First-principles data

- PbS (P6₃mc), (101̄0) surface, 14.2 Å film: HSE06 hybrid DFT electron affinity 4.02 eV [measured: PbS (Fm-3m): electron affinity 4.6 eV (300 K)]
- TiTaN2 (P-3m1), (10-10) surface, 7.6 Å film: DFT (PBEsol) density of states within about 0.2 eV of the Fermi level 0.547 states/eV per atom